Q: What does ωB97X-D3(BJ) give for gaseous MoO2Cl2(NMe3) (name: dichlorodioxo(trimethylamine)molybdenum)?
A: The max. bond angle Cl-Mo-N is 171 degrees, the Cl-Mo-O bond angle (min.) is 102 degrees, the max. bond angle Cl-Mo-O is 123 degrees, the angle N-Mo-O is 83 degrees and the θ_O-Mo-O is 110 degrees.

Q: What does ωB97X-D3(BJ) give for gaseous MoCl3(NEt2)⁺ (doublet, cation of: trichloro(diethylamido)molybdenum)?
A: The max. bond angle Cl-Mo-N is 110 degrees.

Task: estimate the ωB97X-D3(BJ) result for gaseous MoCl5(NHMe) (name: pentachloro(methylamido)molybdenum).
Answer: max. bond angle Cl-Mo-N 170 degrees